Computed values

Q: What does rev-vdW-DF2 give for the reaction Ru(CH2CHCHCH2)(PhEt)* → Ru(CH2CHCHCH2)* + PhEt* on Ru(0001) (PhEt: ethylbenzene) (remark: this method missed its lab check; a bond is so stretched that an adsorbate may be little more than its pieces)?
A: The E$_{TS}$ − E$_{IS}$, with the adsorbed reactant as initial state is 0.26 eV.